DFT results

At the DFT-HSE06 level, the (110) surface of Zr4TiN5 [I4/m] (15.1 Å film) shows a density of states within about 0.2 eV of the Fermi level of 0.317 states/eV per atom.
At the DFT (LDA) level, Heusler TiCo$_{2}$Ge shows a density of states within about 0.2 eV of the Fermi level of 0.845 states/eV per atom, a mean Fermi velocity of 1.885 10⁵ m/s, a spin polarisation near the Fermi level of -16.70 % and a largest spin moment on one atom of 0.787 μB.
At the DFT (LDA) level, TiNb [P4/nmm, tetragonal] shows a density of states within about 0.2 eV of the Fermi level of 1.757 states/eV per atom and a mean Fermi velocity of 3.182 10⁵ m/s.
At the DFT-HSE06 level, a (001)-oriented HfZrCu$_{3}$ surface [Cmcm, orthorhombic] (8.4 Å film) shows a density of states within about 0.2 eV of the Fermi level of 0.678 states/eV per atom.
At the DFT-HSE06 level, a (110)-oriented Mg$_{2}$NbPd$_{3}$ surface [P4/mmm, tetragonal] (10.3 Å film) (remark: doubtful) shows a density of states within about 0.2 eV of the Fermi level of 0.379 states/eV per atom.
According to optB88-vdW, a (10$\bar{1}$1)-oriented Ca$_{4}$Au$_{2}$Ge surface [R$\bar{3}$m, rhombohedral] (12.9 Å film) has a density of states within about 0.2 eV of the Fermi level of 0.414 states/eV per atom.
According to v2-sregTM, a (001)-oriented BaPd$_{4}$B surface [Pnma, orthorhombic] (17.9 Å film) has a density of states within about 0.2 eV of the Fermi level of 0.294 states/eV per atom.
At the DFT-PBEsol level, the (100) surface of Au3Ag8 [C2/m] (8.7 Å film) (remark: doubtful) shows a density of states within about 0.2 eV of the Fermi level of 0.292 states/eV per atom.
At the DFT-PBEsol level, a (11$\bar{2}$0)-oriented Ti$_{4}$CrAlN$_{2}$ surface [P$\bar{6}$m2, hexagonal] (7.3 Å film) shows a density of states within about 0.2 eV of the Fermi level of 0.869 states/eV per atom and a largest spin moment on one atom of 0.000 μB.
According to rev-vdW-DF2, Rh$_{2}$InSn [I4/mmm, tetragonal] has a density of states within about 0.2 eV of the Fermi level of 0.497 states/eV per atom and a mean Fermi velocity of 4.844 10⁵ m/s.
At the r2SCAN+SOC level, a (110)-oriented Y$_{3}$PdZn$_{2}$ surface [P4/mmm, tetragonal] (9.9 Å film) shows a density of states within about 0.2 eV of the Fermi level of 0.796 states/eV per atom.
According to DFT-PBEsol, HfAuAl [P-62m] has a density of states within about 0.2 eV of the Fermi level of 0.354 states/eV per atom, a shear modulus (Hill average) of 70.31 GPa, a Young's modulus (Hill average) of 182.8 GPa, an elastic constant C11 of 230.5 GPa, an elastic constant C12 of 94.57 GPa and an elastic constant C13 of 126.4 GPa.
According to DFT-r2SCAN, a (11-20) film of Fe3CoNi (about 7 Å thick, with Al for the outermost Fe) has a density of states within about 0.2 eV of the Fermi level of 0.680 states/eV per atom, a spin polarisation near the Fermi level of -53.43 % and a largest spin moment on one atom of 2.928 μB.
At the DFT-r2SCAN level, a (100)-oriented Hf$_{2}$Ni$_{2}$Zn$_{3}$ surface [C2/m, monoclinic] (12.3 Å film) shows a density of states within about 0.2 eV of the Fermi level of 0.588 states/eV per atom.
At the DFT-r2SCAN level, the (010) surface of HfIrAl2 [Cmcm] (4.8 Å film) shows a density of states within about 0.2 eV of the Fermi level of 0.903 states/eV per atom.
At the HSEsol level, Sc2MnRh3 [Cmmm] shows a density of states within about 0.2 eV of the Fermi level of 0.245 states/eV per atom, a spin polarisation near the Fermi level of -2.43 % and a largest spin moment on one atom of 4.271 μB.